Rb2SrI2Cl2 in I4/mmm
functional: r2SCAN shifted to the HSE06 gap + SOC
photon energy at which the direct absorption coefficient reaches 1 μm⁻¹: 4.74 eV
calculated optical absorption onset relative to Eg: 0.09 eV
photon energy at which the direct absorption coefficient reaches 10 μm⁻¹: 5.65 eV
α at 589 nm (direct transitions only): 0.00 per μm
ideal solar cell efficiency for a 0.5 μm thick absorber with direct absorption only: 0.0 %

CsRb2YBr6 in P21/c
functional: r2SCAN+rVV10 shifted to the HSE06 gap
photon energy at which the direct absorption coefficient reaches 1 μm⁻¹: 5.81 eV
calculated optical absorption onset relative to Eg: 0.14 eV
photon energy at which the direct absorption coefficient reaches 10 μm⁻¹: 5.96 eV
α at 589 nm (direct transitions only): 0.00 per μm
ideal solar cell efficiency for a 0.5 μm thick absorber with direct absorption only: 0.0 %

barium actinium sulfide (Ba2Ac2S5) in Cmce, No. 64
functional: r2SCAN+rVV10 shifted to the HSE06 gap
photon energy at which the direct absorption coefficient reaches 1 μm⁻¹: 3.14 eV
calculated optical absorption onset relative to Eg: 0.10 eV
photon energy at which the direct absorption coefficient reaches 10 μm⁻¹: 4.07 eV
α at 589 nm (direct transitions only): 0.00 per μm
ideal solar cell efficiency for a 0.5 μm thick absorber with direct absorption only: 2.7 %

barium tungsten oxide (Ba2WO5) in Pnma, No. 62
functional: r2SCAN shifted to the HSE06 gap
photon energy at which the direct absorption coefficient reaches 1 μm⁻¹: 4.35 eV
calculated optical absorption onset relative to Eg: 0.08 eV
photon energy at which the direct absorption coefficient reaches 10 μm⁻¹: 4.92 eV
α at 589 nm (direct transitions only): 0.00 per μm
ideal solar cell efficiency for a 0.5 μm thick absorber with direct absorption only: 0.0 %